Formula; Functional; Energy relative to the P3m1 phase [meV/atom]
3C-silicon carbide; WC; 0.62